the gas-phase dissociative electron attachment e⁻ + Ga(allyl)Me → Ga(allyl)⁻ (rearranged) + CH3 was studied in PBE0-D3(BJ)//ωB97X-D3(BJ) (remark: not checked against measurements), where its 0 K thermochemical limit for the reaction equals 1.12 eV.
Within PBE0-D3(BJ)//ωB97X-D3(BJ), the gas-phase dissociative ionization e⁻ + As(OMe)2 → As(OMe) + OCH3⁺ (rearranged) + 2 e⁻ (remark: not checked against measurements) is found to have a 0 K thermochemical limit for the reaction of 10.24 eV.
the electron-induced loss of a singly charged hydrogen cation from gas-phase MoH<sub>2</sub>F<sub>3</sub> leaving neutral MoHF<sub>3</sub> and 2 free electrons was studied in PBE0-D3(BJ)//ωB97X-D3(BJ) (remark: not checked against measurements), where its 0 K thermochemical limit for the reaction equals 15.31 eV.
Within r2SCAN-D4//ωB97X-D3(BJ), the gas-phase dissociative ionization e⁻ + GeH2(NMe3) → GeH(NMe3)⁺ + H + 2 e⁻ (remark: not checked against measurements) is found to have a 0 K thermochemical limit for the reaction of 9.07 eV.